{"formula": "Zn2RuLi", "sg": "Fm-3m", "case": "neutral point defect Ru_Li, 32-site supercell, all Δμ = 0 relative to the elemental phases", "xc": "DFT-PBEsol", "remark": "doubtful: it includes the strain energy of another functional's geometry", "ΔEf [eV]": 0.80}
{"formula": "antiperovskite SnSc3C", "case": "neutral point defect Vac_Sn, 35-site supercell, all Δμ = 0 relative to the elemental phases", "xc": "LAK", "remark": "doubtful: it includes the strain energy of another functional's geometry", "ΔEf [eV]": 4.47}
{"formula": "Al3Cu2Ni", "sg": "P2/m", "case": "neutral point defect Vac_Al (site 4 of 4), 24-site supercell, all Δμ = 0 relative to the elemental phases", "xc": "DFT-PBE", "ΔEf [eV]": 1.19}
{"formula": "NiPdSi2", "sg": "Pmn2_1", "case": "neutral point defect Vac_Si (site 2 of 2), 32-site supercell, all Δμ = 0 relative to the elemental phases", "xc": "DFT-PBE", "ΔEf [eV]": 1.20}
{"formula": "vacancy-ordered double perovskite WRb2Cl6", "sg": "Fm-3m", "case": "neutral point defect Vac_Rb, 36-site supercell, all Δμ = 0 relative to the elemental phases", "xc": "SevenNet-0 (machine-learned potential)", "ΔEf [eV]": 2.97}
{"formula": "stannite Cu2HgGeS4", "sg": "I-42m", "case": "neutral Hg vacancy, under +1.5% of biaxial strain in the (001) plane, 32-atom cell, from the pure elements", "xc": "DFT-r2SCAN", "remark": "doubtful: it includes the strain energy of another functional's geometry", "ΔEf [eV]": 0.98}
{"formula": "manganese chromite", "sg": "I4_1md", "case": "neutral point defect Vac_Cr, 28-site supercell, all Δμ = 0 relative to the elemental phases", "xc": "DFT (LDA)", "remark": "doubtful: it includes the strain energy of another functional's geometry", "ΔEf [eV]": 3.26}
{"formula": "fcc gold", "case": "neutral point defect C_i, 27-site supercell, all Δμ = 0 relative to the elemental phases", "xc": "AM05", "remark": "doubtful: it includes the strain energy of another functional's geometry", "ΔEf [eV]": 3.80}
{"formula": "Ni3CoSi8", "sg": "Cmmm", "case": "neutral point defect Vac_Ni (site 2 of 2), 24-site supercell, all Δμ = 0 relative to the elemental phases", "xc": "DFT-r2SCAN", "remark": "doubtful: it includes the strain energy of another functional's geometry", "ΔEf [eV]": 2.88}
{"formula": "YSc2Al3N6", "sg": "C2/m", "case": "neutral N vacancy (site 2 of 2), 36-atom cell, from the pure elements", "xc": "DFT-PBEsol", "ΔEf [eV]": 3.74}
{"formula": "InAlP2", "sg": "P-4m2", "case": "neutral P vacancy (next to 4 Al), 32-atom cell, from the pure elements", "xc": "PET-OMat-S (machine-learned potential)", "ΔEf [eV]": 3.82}
{"formula": "TiO2", "sg": "Pnma", "case": "neutral O vacancy (3-fold site), 24-atom cell, O-rich", "xc": "DFT-PBE", "ΔEf [eV]": 5.06}
{"formula": "YScInN3", "sg": "P3m1", "case": "neutral In vacancy, 24-atom cell, from the pure elements", "xc": "AM05", "remark": "doubtful: it includes the strain energy of another functional's geometry", "ΔEf [eV]": 5.15}
{"formula": "TiSSe", "case": "neutral point defect Vac_Se in a sheet, 36-site supercell, all Δμ = 0 relative to the elemental phases", "xc": "DFT-r2SCAN", "remark": "doubtful: it includes the strain energy of another functional's geometry", "ΔEf [eV]": 1.49}
{"formula": "FeB-type lanthanum monosilicide", "case": "neutral point defect Vac_Si, 32-atom simulation cell, Si-rich chemical potentials", "xc": "DFT (LDA)", "remark": "doubtful: it includes the strain energy of another functional's geometry", "ΔEf [eV]": 2.39}
{"formula": "ordered AlP0.75As0.25", "sg": "Cm", "case": "neutral point defect As_i, 48-site supercell, all Δμ = 0 relative to the elemental phases", "xc": "PET-MAD-S 1.6 (machine-learned potential)", "ΔEf [eV]": 3.69}
{"formula": "Al2IrLi", "sg": "Fm-3m", "case": "neutral point defect Vac_Ir, 32-site supercell, all Δμ = 0 relative to the elemental phases", "xc": "rSCAN", "remark": "doubtful: it includes the strain energy of another functional's geometry", "ΔEf [eV]": 3.27}
{"formula": "AlWZrC", "sg": "P-6m2", "case": "neutral point defect Vac_Zr, 32-site supercell, all Δμ = 0 relative to the elemental phases", "xc": "DFT-PBEsol", "ΔEf [eV]": 4.11}
{"formula": "WIrO5", "sg": "Amm2", "case": "neutral point defect Vac_O (next to 2 W), 28-site supercell, all Δμ = 0 relative to the elemental phases", "xc": "DFT-r2SCAN", "ΔEf [eV]": 4.99}
{"formula": "NbSi2C3", "sg": "P3m1", "case": "neutral point defect Si_Nb, 24-site supercell, all Δμ = 0 relative to the elemental phases", "xc": "DFT-PBE", "ΔEf [eV]": -0.32}
{"formula": "ordered Na0.8Li0.2F", "sg": "R-3m", "case": "neutral point defect Li_Na (site 2 of 2), 30-site supercell, all Δμ = 0 relative to the elemental phases", "xc": "PBE+D3(BJ)", "remark": "doubtful: it includes the strain energy of another functional's geometry", "ΔEf [eV]": -0.24}
{"formula": "Mo3CrC2N2", "sg": "P-6m2", "case": "neutral point defect N_C, 32-site supercell, all Δμ = 0 relative to the elemental phases", "xc": "DFT-r2SCAN", "ΔEf [eV]": -1.02}
{"formula": "Hf4CN3", "sg": "Pm-3m", "case": "neutral point defect H_i, 32-site supercell, all Δμ = 0 relative to the elemental phases", "xc": "DFT-PBE", "ΔEf [eV]": 1.67}
{"formula": "TiYGe", "sg": "P4/nmm", "case": "neutral point defect Vac_Ti, 24-site supercell, all Δμ = 0 relative to the elemental phases", "xc": "DFT-PBEsol", "ΔEf [eV]": 2.45}
{"formula": "Li7SbO6", "sg": "R3", "case": "neutral point defect Li_i, 28-site supercell, all Δμ = 0 relative to the elemental phases", "xc": "PET-OMat-S+D3(BJ) (machine-learned potential)", "ΔEf [eV]": -0.70}
{"formula": "ordered Sn0.25Si0.75", "sg": "P3m1", "case": "neutral point defect Sn_i, 36-atom simulation cell, Sn-rich chemical potentials", "xc": "DFT-PBE", "remark": "doubtful", "ΔEf [eV]": 2.26}
{"formula": "silica", "sg": "C2", "case": "neutral point defect Vac_O (site 3 of 5), 24-atom simulation cell, O-rich chemical potentials", "xc": "DFT-r2SCAN", "remark": "doubtful: it includes the strain energy of another functional's geometry", "ΔEf [eV]": 5.94}
{"formula": "iridium monosilicide", "sg": "P2_13", "case": "neutral point defect Vac_Si, 32-atom simulation cell, Ir-rich chemical potentials", "xc": "LAK", "remark": "doubtful: it includes the strain energy of another functional's geometry", "ΔEf [eV]": 0.66}
{"formula": "CdInGaO4", "sg": "Imma", "case": "neutral In vacancy, 28-atom cell, from the pure elements", "xc": "DFT-PBEsol", "remark": "doubtful: it includes the strain energy of another functional's geometry", "ΔEf [eV]": 8.74}
{"formula": "rhombohedral antimony selenide", "case": "neutral point defect H_i, 35-atom simulation cell, Se-rich chemical potentials", "xc": "PBE+D3(BJ)", "ΔEf [eV]": 1.09}
{"formula": "L10 PtNi", "case": "neutral point defect H_i, 32-atom simulation cell, Pt-rich chemical potentials", "xc": "MACE-MPA-0 (machine-learned potential)", "ΔEf [eV]": 0.18}
{"formula": "cubic perovskite BaMoO3", "sg": "Pm-3m", "case": "neutral Ba vacancy, 35-atom cell, from the pure elements", "xc": "DFT-PBEsol", "ΔEf [eV]": 3.45}